DFT results

WC gives tetragonal Si2CGe (P-4m2, tetragonal) (-1.5% [100] uniaxial strain) a density of states within about 0.2 eV of the Fermi level of 0.116 states/eV per atom. LAK predicts that tetragonal Al-In compound Al8In (I4/mmm, tetragonal) (remark: doubtful) has a density of states within about 0.2 eV of the Fermi level of 0.347 states/eV per atom. HISS gives Nb5Fe (P4/mmm) a density of states within about 0.2 eV of the Fermi level of 0.733 states/eV per atom, a spin polarisation near the Fermi level of 14.21 % and a largest spin moment on one atom of 2.865 μB. vdW-DF-cx gives tetragonal HfAlC2 (hafnium aluminum carbide) (P4/mmm, tetragonal) (+1.2% [001] uniaxial strain) a density of states within about 0.2 eV of the Fermi level of 0.604 states/eV per atom, a mean Fermi velocity of 4.379 10⁵ m/s, an energy relative to the unstrained cell of 1.388 meV/atom and a uniaxial stress, positive in tension of 3.614 GPa. HISS predicts that cubic Ca-Ag-In compound CaAg2In (Fm-3m, cubic) has a density of states within about 0.2 eV of the Fermi level of 0.350 states/eV per atom. BEEF-vdW gives rhombohedral Sn3C (tin carbide) (R-3m, rhombohedral) a density of states within about 0.2 eV of the Fermi level of 0.374 states/eV per atom. DFT (PBEsol) gives tetragonal Hf-Ta-Mo compound HfTaMo2 (P4/mmm, tetragonal) a density of states within about 0.2 eV of the Fermi level of 1.185 states/eV per atom, a mean Fermi velocity of 4.725 10⁵ m/s, a shear modulus (Hill average) of 46.69 GPa, a Young's modulus (Hill average) of 130.0 GPa, an elastic constant C11 of 288.4 GPa and an elastic constant C12 of 170.2 GPa. DFT-LDA predicts that orthorhombic VWP2 (vanadium tungsten phosphide) (Pmc21, orthorhombic) has a density of states within about 0.2 eV of the Fermi level of 0.577 states/eV per atom. DFT (PBEsol) predicts that hexagonal NbVP (niobium vanadium phosphide) (P-62m, hexagonal) has a density of states within about 0.2 eV of the Fermi level of 0.517 states/eV per atom, a shear modulus (Hill average) of 124.8 GPa, a Young's modulus (Hill average) of 317.9 GPa, an elastic constant C11 of 387.1 GPa, an elastic constant C12 of 160.9 GPa and an elastic constant C13 of 164.4 GPa. TPSS gives CsCl-type LiPd (Pm-3m, cubic) ((111) plane strained biaxially by +2%) a density of states within about 0.2 eV of the Fermi level of 0.351 states/eV per atom, a mean Fermi velocity of 7.507 10⁵ m/s, an energy relative to the unstrained cell of 3.933 meV/atom and a mean in-plane stress, positive in tension of 3.091 GPa. r2SCAN meta-GGA predicts that orthorhombic W-Ti compound WTi3 (Cmmm, orthorhombic) has a density of states within about 0.2 eV of the Fermi level of 1.746 states/eV per atom, a mean Fermi velocity of 2.427 10⁵ m/s, a Drude plasma energy (mean over directions) of 4.880 eV and a resistivity times mean free path, ρλ (mean over directions) of 6.732 10⁻¹⁶ Ω m². DFT (PBEsol) gives cubic Cu-Sn compound Cu3Sn (Pm-3m, cubic) a density of states within about 0.2 eV of the Fermi level of 0.294 states/eV per atom and a mean Fermi velocity of 10.51 10⁵ m/s. r²SCAN+SOC gives monoclinic WRuN (tungsten ruthenium nitride) (P2/m, monoclinic) a density of states within about 0.2 eV of the Fermi level of 0.495 states/eV per atom. r2SCAN meta-GGA gives TaAgGa2 (P4/mmm) a density of states within about 0.2 eV of the Fermi level of 0.251 states/eV per atom. HSE06 hybrid DFT gives tetragonal Ti-Mo-Al compound Ti2MoAl (P4/mmm, tetragonal) a density of states within about 0.2 eV of the Fermi level of 0.396 states/eV per atom and a mean Fermi velocity of 5.620 10⁵ m/s. MVS predicts that rhombohedral ordered PbSi1.5Ge2.5 (R3m, rhombohedral) has a density of states within about 0.2 eV of the Fermi level of 0.054 states/eV per atom. DFT-LDA predicts that tetragonal Co-In-Sn compound CoInSn4 (P4/mmm, tetragonal) (at the lattice parameters of CoAuSn4) (remark: doubtful) has a density of states within about 0.2 eV of the Fermi level of 0.500 states/eV per atom. DFT (PBEsol) predicts that tetragonal SrAg2PbS4 (strontium silver lead sulfide) (I-42m, tetragonal) (-1.5% [100] uniaxial strain) has a density of states within about 0.2 eV of the Fermi level of 0.519 states/eV per atom, an energy relative to the unstrained cell of 1.204 meV/atom and a uniaxial stress, positive in tension of -1.159 GPa. HSE06 hybrid DFT predicts that cubic ordered InSb0.25P0.75 (Pm-3m, cubic) (at the lattice parameters of In4SbAs3) (remark: doubtful: the k-mesh, or the interpolation on it, may be too coarse) has a density of states within about 0.2 eV of the Fermi level of 0.390 states/eV per atom. HSE06 hybrid DFT predicts that tetragonal ordered LaMg0.5Cd0.5 (P4/mmm, tetragonal) has a density of states within about 0.2 eV of the Fermi level of 0.855 states/eV per atom, a mean Fermi velocity of 3.262 10⁵ m/s, a shear modulus (Hill average) of 21.02 GPa, a Young's modulus (Hill average) of 53.34 GPa, an elastic constant C11 of 52.56 GPa and an elastic constant C12 of 30.40 GPa. rev-vdW-DF2 predicts that IrO2 (P42/mnm) (-2.4% biaxial strain in the (110) plane) has a density of states within about 0.2 eV of the Fermi level of 0.461 states/eV per atom. rMS-RPBEl predicts that TaAl (P213) has a density of states within about 0.2 eV of the Fermi level of 0.811 states/eV per atom. r2SCAN meta-GGA predicts that Ca2AuGa3 (Cm) (-2.4% uniaxial strain along [001], other dimensions held) has a density of states within about 0.2 eV of the Fermi level of 0.348 states/eV per atom, an energy relative to the unstrained cell of 3.702 meV/atom and a uniaxial stress, positive in tension of -2.545 GPa. mBEEF gives trigonal Pd2NiSi6 (palladium nickel silicide) (P-3m1, trigonal) a density of states within about 0.2 eV of the Fermi level of 0.298 states/eV per atom.